Calculated properties

Formula; Space group; System; Theory; Remark; Result; experimental value
BaCaYBiO6; F-43m; -; DFT (LDA); doubtful: it includes the strain energy of another functional's geometry; E_f -2.66 eV per atom; -
MgCdZn2Te4; Pm; -; PBE0; -; calculated direct band gap 2.473 eV; -
LuY2O4Cl; P4/mmm; -; DFT-PBE; -; atomic volume 16.7 Å^3/atom; -
TiAl3-type VPd3; -; under biaxial strain of -2.4% in the (001) plane; DFT-PBE; -; "mean density of states in a window of roughly ±0.2 eV centred on EF 0.790 states/eV per atom; mean magnitude of the group velocity on the Fermi surface 3.265 10⁵ m/s; electron spin polarization in an energy window around EF 22.89 %; highest spin magnetic moment among all atomic sites 0.428 μ_B"; -
Cd3SSeTe; P3m1; -; Stillinger-Weber (force field); without LO-TO splitting; highest phonon wavenumber at q = 0 (without LO–TO splitting) 350 1/cm; -
W2PdNi; Pmmm; -; DFT-PBE; -; E_f 0.11 eV per atom; -
pyrite-type CdS2; -; uniaxially strained by +1% along [111]; DFT-PBEsol; -; atomic volume 20.8 Å^3/atom; -
rock-salt PbTe; Fm-3m; -; DFT (LDA); -; calculated energy gap 0.74 eV; band gap 0.31 eV (direct)
Ti3WSi8; Amm2; -; PET-OMAD-S (machine-learned potential); -; E_f -0.53 eV per atom; -
Sc2NiSe4; Fd-3m; -; PET-OMat-S (machine-learned potential); not the ground state; "elastic constant C11 70.77 GPa; elastic constant C12 52.11 GPa; elastic constant C44 -14.57 GPa"; -
TaW3Mo2; Amm2; +4.5% shear deformation between [100] and [001]; PET-OMat-S (machine-learned potential); -; "energy relative to the unstrained structure 10.50 meV/atom; shearing stress (τ) 4.694 GPa"; -
SnGe7C4; Cm; -; DFT-PBEsol; -; atomic volume 16.0 Å^3/atom; -
CuPd5P2As2; Fmm2; -1.2% biaxial strain in the (010) plane; DFT-PBEsol; -; atomic volume 17.2 Å^3/atom; -
Ge2SiC; Pmm2; pressure: 7.5 GPa; rSCAN; -; calculated energy gap 0.00 eV; -
HfTiVN3; P3m1; under biaxial strain of +1.6% in the (10-10) plane; WC; -; calculated energy gap 0.00 eV; -
WS2; -; sheet, uniaxial strain εxx = +3%, x ∥ shortest lattice vector; DFT-PBE; -; lowest zone-centre optic mode frequency (negative when imaginary) 279.9 1/cm; -